At the r²SCAN+SOC level, monoclinic PbAlPd2 [P21/c] shows an average DOS within approximately ±0.4 eV of the Fermi level of 0.324 states/eV per atom.